When PbI2 (hexagonal, P-3m1) is measured, the band gap is 2.3 eV (300 K, direct). With HSE06, we obtain for PbI2 (R3m) a theoretical VBM–CBM gap of 2.90 eV. Calculations on orthorhombic InAlS3 (indium aluminum sulfide) (#62) with HSE06 yield a theoretical VBM–CBM gap of 2.87 eV. Calculations on cubic PdAgZn2 intermetallic (#225) with r2SCAN yield a theoretical VBM–CBM gap of 0.00 eV. Calculations on KAlTe2 (C2/c) with HSE06 yield a theoretical VBM–CBM gap of 2.84 eV.